Formula  Space group  System  Theory  Remark  net magnetization [Bohr magnetons per atom]  measured
TaZrMoSe6  -  2D form  HSE06  -  0.3  -
MoPF  P-6m2, #187  -  PBE+D3(BJ)  -  0.1  -
FeNb  Cmmm, #65  -  PW91  not the ground state  0.7  -
Ni5Pd4Fe2Mn  Pmm2, #25  (100) in-plane biaxial strain of +2.4%  r2SCAN  -  1.3  -
VTa3O8  P2/m, #10  (001) in-plane biaxial strain of +2%  HSEsol  -  0.3  -
Ru2PtMn3Sb3  P3m1, #156  -  PBE  -  1.0  -
Cr4Ti4CN7  Amm2, #38  -  PBE  doubtful  0.6  -
Al9Ni3Eu  R32, #155  -  PBE+U  -  0.5  -
thortveitite-type V2Mn2O7  -  +2.4% [010] uniaxial strain, lateral dimensions fixed  vdW-DF  -  0.9  -
Fe3Ni  P4/mmm  -  PBEsol  -  2.1  -
Ni3PtFe4  C2/m, #12  -  PBE  -  1.6  -
MnCdSSe  R3m, #160  -  r2SCAN  not the ground state  1.2  -
KCoO4  I41/a  on the lattice of KRuO4  PBE  -  0.3  -
La2TiMnO7  Cmc21  -  r2SCAN  -  0.3  -
MnPO4  Pnma, #62  -  PBE+U  -  0.7  -
GaV4S8  F-43m, #216  -  PBEsol  -  0.4  saturation moment per atom 0.062 μB